At the r²SCAN on HSE06 geometries level, Nb$_{\mathrm{i}}$ in Si (charge +1, spin 1, about C3v symmetry, nucleus: Si with 4 Si at 2.35 to 2.44 Å and 1 Nb at 2.75 Å, 2.75 Å from the atom with the most spin, mean of 3 alike) (remark: sensitive to the k-mesh; the isotropic part lacks core polarization) shows a ²⁹Si a$_{iso}$ of -8.36 MHz and an anisotropic HF interaction constant b for ²⁹Si (defined by A∥ = a + 2b) of -7.24 MHz.
At the HSE06 hybrid DFT level, the H$_{\mathrm{i}}$-B$_{\mathrm{C}}$ complex in 4H-SiC (space group P6$_3$mc) (4H polytype, charge -1, spin 1/2, on the quasi-cubic site of C, about Cs symmetry, nucleus: Si with 3 C at 1.89 to 1.91 Å and 1 B at 1.93 Å, 2.9 Å from the atom with the most spin, mean of 2 alike) (remark: this charge is never the stable one; the isotropic part lacks core polarization) shows a ²⁹Si a$_{iso}$ of -16.4 MHz and an anisotropic HF interaction constant b for ²⁹Si (defined by A∥ = a + 2b) of -4.45 MHz.